Calculated properties

We ran DFT (r2SCAN) on Mn2Ge (P63/mmc) and found that its G-modulus is 44 GPa and its Young modulus is 114 GPa.
When ordered Ba0.5Sr0.5I2 (#11) is calculated with DFT (r2SCAN), the G-modulus is 8 GPa and the Young modulus is 20 GPa.
When Rh4Zn3Sn (#166) is calculated with DFT (r2SCAN), the G-modulus is 82 GPa and the Young modulus is 216 GPa.
When Fe2Rh3Si (#129) is calculated with DFT (r2SCAN), the G-modulus is 90 GPa and the Young modulus is 237 GPa.
We ran DFT (r2SCAN) on Mn4Pd3Pt (#139) and found that its G-modulus is 78 GPa and its Young modulus is 201 GPa.
When FeAlO3 (#161) is calculated with r2SCAN+U, the G-modulus is 122 GPa and the Young modulus is 312 GPa.
When NaLiHgO2 (P4/nmm) is calculated with DFT (r2SCAN), the G-modulus is 19 GPa and the Young modulus is 51 GPa.
When FeSe (P4/nmm) is calculated with DFT (r2SCAN), the G-modulus is 14 GPa and the Young modulus is 34 GPa.
When Ba3MnTa2O9 (P-3m1) is calculated with r2SCAN+U, the G-modulus is 80 GPa and the Young modulus is 203 GPa.
We ran r2SCAN+rVV10 on BaMgS2 (Pnma) and found that its G-modulus is 29 GPa and its Young modulus is 75 GPa.
When ZnMoS4 (#82) is calculated with DFT (r2SCAN), the G-modulus is 12 GPa and the Young modulus is 30 GPa.
When Zr2SnSe5 (#156) is calculated with r2SCAN+rVV10, the G-modulus is 19 GPa and the Young modulus is 46 GPa.
When Mn6Cu3Ga (#5) is calculated with DFT (r2SCAN), the G-modulus is 60 GPa and the Young modulus is 150 GPa.
When Zr5Ge3 (I4/mcm) is calculated with DFT (r2SCAN), the G-modulus is 76 GPa and the Young modulus is 190 GPa.
When InCrMo2O6 (#146) is calculated with r2SCAN+U, the G-modulus is 74 GPa and the Young modulus is 197 GPa.
We ran r2SCAN+rVV10 on Be4P2S (#119) and found that its G-modulus is 78 GPa and its Young modulus is 184 GPa.
When Mg4VO5 (#166) is calculated with DFT (r2SCAN), the G-modulus is 116 GPa and the Young modulus is 284 GPa.
We ran r2SCAN+rVV10 on NaAsSe2 (#7) and found that its G-modulus is 9 GPa and its Young modulus is 24 GPa.
When FeNb5O14 (#12) is calculated with DFT (r2SCAN), the G-modulus is 51 GPa and the Young modulus is 137 GPa.
We ran DFT (PBEsol) on CoTiN (P4/nmm) and found that its G-modulus is 151 GPa and its Young modulus is 378 GPa.
We ran r2SCAN+U on Tm2Cr2O7 (P21) and found that its G-modulus is 59 GPa and its Young modulus is 158 GPa.
When Ti2Mo2C3 (#12) is calculated with DFT (r2SCAN), the G-modulus is 157 GPa and the Young modulus is 385 GPa.
We ran r2SCAN+U on Nd2Cu2O5 (#84) and found that its G-modulus is 59 GPa and its Young modulus is 157 GPa.
When ordered AlSb0.5As0.5 (#160) is calculated with r2SCAN+rVV10, the G-modulus is 37 GPa and the Young modulus is 94 GPa.